[PBE] rhombohedral CuAg3O2 [R-3m]: enthalpy of formation = -0.19 eV atom⁻¹
[SCAN] monoclinic ordered Ta0.75Nb0.25N [C2/c] (remark: doubtful: it includes the strain energy of another functional's geometry): enthalpy of formation = -1.19 eV atom⁻¹
[r2SCAN+D3(BJ)-ATM] TiSiC2 [R3m]: enthalpy of formation = -0.24 eV atom⁻¹
[PET-OMat-S (machine-learned potential)] orthorhombic Ag3Cu3Bi2 [Pmm2]: enthalpy of formation = 0.15 eV atom⁻¹
[PET-OMAD-S+D3(BJ) (machine-learned potential)] trigonal Al3SbPAs [P3m1]: enthalpy of formation = -0.25 eV atom⁻¹
[PBE] CdSnSe2 [R-3m]: enthalpy of formation = -0.45 eV atom⁻¹
[revPBE+D3(BJ)] trigonal SrCa2F6 [P-3m1]: enthalpy of formation = -3.93 eV atom⁻¹
[PET-MAD-S 1.6+D3(BJ) (machine-learned potential)] rhombohedral LuAgPF [R3m]: enthalpy of formation = -1.74 eV atom⁻¹
[PBE+D3(BJ)] tetragonal ordered CdSe0.5Te0.5 [P-4m2]: enthalpy of formation = -0.52 eV atom⁻¹
[PBE+U] monoclinic ZnFe2Al2O7 [C2/c]: enthalpy of formation = -2.38 eV atom⁻¹
[RPBE] tetragonal RuCo2PdSi8 [P4/mmm]: enthalpy of formation = -0.29 eV atom⁻¹
[PBEsol] tetragonal LaNbO4 [P-4m2]: enthalpy of formation = -2.94 eV atom⁻¹
[PBEsol] tetragonal Ag2NiSn [P4/nmm]: enthalpy of formation = -0.06 eV atom⁻¹
[PET-OMAD-S (machine-learned potential)] orthorhombic Ca3AsSb [Pmm2]: enthalpy of formation = -0.91 eV atom⁻¹
[PET-MAD-S 1.6 (machine-learned potential)] rhombohedral ordered Sn0.3Si0.7 [R3m]: enthalpy of formation = 0.16 eV atom⁻¹
[PBEsol] cubic AgBaLaTeO6 [F-43m]: enthalpy of formation = -1.90 eV atom⁻¹
[RPBE] orthorhombic ordered W0.5Mo0.5N [Pmm2]: enthalpy of formation = -0.23 eV atom⁻¹
[PBE] monoclinic RbH2PO4 [P2_1/c]: enthalpy of formation = -1.83 eV atom⁻¹ [expt.: RbH2PO4 (I-42d): formation enthalpy = -1569.7 kJ/mol, or -2.0336 eV/atom (298 K)]
[PBE] ZrSn2STe4Se, atomically thin sheet: enthalpy of formation = -0.43 eV atom⁻¹
[LDA] RbLiS2 [P3m1] (remark: doubtful: it includes the strain energy of another functional's geometry): enthalpy of formation = -0.96 eV atom⁻¹
[PET-OMat-S (machine-learned potential)] trigonal CuGaSeTe [P3m1] (remark: doubtful: it includes the strain energy of another functional's geometry): enthalpy of formation = -0.10 eV atom⁻¹
[PBE] Pd5PbGa [R3m]: enthalpy of formation = -0.29 eV atom⁻¹
[PBE] orthorhombic YCoB4 [Pbam]: enthalpy of formation = -0.59 eV atom⁻¹
[LDA] rhombohedral Sn2Zn5S6Se [R3m]: enthalpy of formation = -0.66 eV atom⁻¹